DFT results

Task: estimate the DFT-r2SCAN result for TaN (P-6m2) (WC-type structure, under a constant hydrostatic pressure of 4 GPa, in tension along [0001], other stresses relaxed, stress and strain counted from the hydrostatic state) (remark: past the first instability in r2SCAN).
Answer: distance between the Ta-N neighbours that the load stretches most (at 32.5% tensile strain) 2.522 Å, distance between the Ta-N neighbours that the load stretches most (at 35% tensile strain) 2.548 Å and distance between the Ta-N neighbours that the load stretches most (at 37.5% tensile strain) 2.573 Å